Computed values

tetragonal CaPbTeO6 in P42nm, tetragonal | DFT (r2SCAN) | net magnetization 0.00 μB per atom
hexagonal Hf6Hg2Se in P-62m, hexagonal | DFT (r2SCAN) | net magnetization 0.00 μB per atom